Formula  Symmetry  Case  Functional  ¹³C Fermi contact term a [MHz]  b(¹³C) (where A∥ = a + 2b) [MHz]  N↑ − N↓ in the atom's Voronoi cell [electrons]  Site-projected net spin of s character (PAW sphere) [electrons]  Atomic p spin population ρ_p (PAW sphere) [electrons]
4H-SiC  P63mc  F_C–N_C pair, 4H polytype, charge -1, spin 1/2, on the hexagonal site of C and the quasi-cubic site of C, about C1 symmetry, nucleus: C with 4 Si at 1.85 to 1.92 Å, 3.68 Å from the atom with the most spin  HSE06  19.7  2.12  0.024  0.003  0.010